Computed values

Calculations on YAH (yttrium orthoaluminate) with hybrid DFT (HSE06) yield a computed bandgap energy of 5.35 eV. With hybrid DFT (HSE06), we obtain for Y5Bi2O6F9 (Aem2, no. 39) a computed bandgap energy of 4.57 eV. With hybrid DFT (HSE06), we obtain for BNSO5F2 (P1, no. 1) a computed bandgap energy of 3.32 eV. With hybrid DFT (HSE06), we obtain for ZrSi2O6 (C2/c, no. 15) a computed bandgap energy of 6.79 eV. Calculations on Ca2OCl2 (P21/c, no. 14) with DFT (r2SCAN) yield a computed bandgap energy of 4.91 eV. With an optimally tuned hybrid with spin-orbit coupling, we obtain for In2WN4 (Fd-3m, no. 227) a computed bandgap energy of 2.47 eV. Calculations on cupric oxide (P4/mbm, no. 127) with r2SCAN+U yield a computed bandgap energy of 0.56 eV. With hybrid DFT (HSE06), we obtain for Na4ReO5 (P-1, no. 2) a computed bandgap energy of 1.57 eV.